- As1 P1 Sn1 Zn1 (I212121): PBE+D3(BJ) (remark: doubtful: it includes the strain energy of another functional's geometry) E_form -0.15 eV/atom